First-principles data

- SiO<sub>2</sub> on strained Si<sub>0.75</sub>Ge<sub>0.25</sub>(110) lattice-matched in plane to Si, Si atom (bonded to 4 O at 1.58 to 1.76 Å; 2.4 Å from the defect's centre; 6.0 Å into the amorphous SiO2 from the other interface) at interstitial H (charge +1; 4.9 Å into the amorphous SiO2 from the interface) in a stack: r²SCAN ΔSCF on HSE06 geometries (remark: atoms' shifts narrowly missed their lab check; one small model of the interface; a final state kept from drawing electrons into an empty level; the frozen core made Si's shifts 12% too large in test molecules; includes this model's interface dipole) Si 2p XPS chemical shift relative to the average binding energy inside defect-free Si<sub>0.75</sub>Ge<sub>0.25</sub> 5.83 eV
- SiO<sub>2</sub>/Si(110) interface, Si atom (bonded to 2 O at 1.61 to 1.63 Å and 2 Si at 2.31 to 2.34 Å; bonded to the added O; 0.6 Å into the Si from the interface) at interstitial O (charge 0; 2.0 Å into the Si from the interface) in a stack: HSE06 ΔSCF (remark: atoms' shifts narrowly missed their lab check; one small model of the interface; the frozen core made Si's shifts 12% too large in test molecules) ΔE<sub>B</sub>(Si 2p) relative to the same atom in the defect-free system 0.59 eV